Simulation summary

The reaction Ga(CH3)3(g) → Ga(CH3)2* + CH3* (dissociative adsorption; Ga(CH3)2 goes to the N atom and CH3 to the Ga atom) at two bonded surface atoms (bare Ga and bare N) on clean (10-10)-oriented GaN with a lone indium atom in the closest of the like top-layer sites not bonded to the reaction site (surface supercell of 1.32 nm²) was studied in transition-state theory on RPBE//r²SCAN+rVV10 (remark: r2SCAN+rVV10 missed its lab check on barriers), where its log10 of the reaction rate per free site in s⁻¹ from the gas at 1 Torr and 1100 °C equals -0.2.